{"compound": "chromium tantalate", "space_group": "Pmn21", "system": "spins alternating (001) planes", "method": "GGA-PBEsol", "largest on-site spin moment [μ_B]": 2.091, "total energy with respect to the ferromagnetically initialized calculation [meV per Cr atom]": -2.24}
{"compound": "AlBP2", "space_group": "P-3m1", "method": "r2SCAN meta-GGA", "remark": "doubtful: it includes the strain energy of another functional's geometry", "enthalpy of formation [eV atom⁻¹]": 0.12}
{"compound": "LiAuCuGa", "space_group": "F-43m", "method": "PET-OMat-S (machine-learned potential)", "elastic constant C11 [GPa]": 82.09, "elastic constant C12 [GPa]": 85.68, "elastic constant C44 [GPa]": 48.64}
{"compound": "Ni4GeSi3", "space_group": "R3", "system": "-1.2% biaxial strain in the (0001) plane", "method": "TPSS", "electronic density of states near the Fermi level (within about 0.2 eV) [states/eV per atom]": 0.352}
{"compound": "platinum gold germanide (PtAuGe2)", "space_group": "Pnnm", "method": "r2SCAN meta-GGA", "remark": "doubtful: it includes the strain energy of another functional's geometry", "enthalpy of formation [eV atom⁻¹]": -0.13}
{"compound": "ScLaTiAlO6", "space_group": "R3", "method": "SevenNet-l3i5 (machine-learned potential)", "elastic constant C44 [GPa]": 58.31, "Hill-averaged Poisson ratio": 0.323, "vL (polycrystal) [km s⁻¹]": 6.985, "S-wave velocity of the polycrystalline material [km s⁻¹]": 3.575, "Debye temperature from elastic constants [K]": 525.9}
{"compound": "lutetium lanthanum telluride (LuLaTe6)", "system": "freestanding sheet, -0.75% biaxial strain in its plane", "method": "GGA-PBEsol", "remark": "doubtful", "workfunction [eV]": 4.95}
{"compound": "yttrium orthoaluminate", "space_group": "R32", "system": "at 8 GPa", "method": "GGA-PBEsol", "remark": "without LO-TO splitting", "highest optical phonon frequency at Γ [cm⁻¹]": 732}